Computed values

| crystal | space group | method | result |
|---|---|---|---|
| palladium selenide (Pd4Se) | P-42_1c | anisotropic Eliashberg theory in r²SCAN | superconducting temperature by anisotropic Eliashberg theory in r2SCAN, with any correction for spin-orbit coupling 0.0 K |
| SrSnGeO5 | P-1 | r²SCAN+rVV10 | formation energy -2.4 eV/atom |